{"formula": "Ta3SbS10", "sg": "P4mm", "xc": "MACE-MPA-0 (machine-learned potential)", "lowest optical phonon frequency at Γ (imaginary shown as negative) [cm⁻¹]": -103.1}
{"formula": "Li2O", "sg": "Pn-3m", "xc": "DFT (r2SCAN)", "lowest optical phonon frequency at Γ (imaginary shown as negative) [cm⁻¹]": -94.11}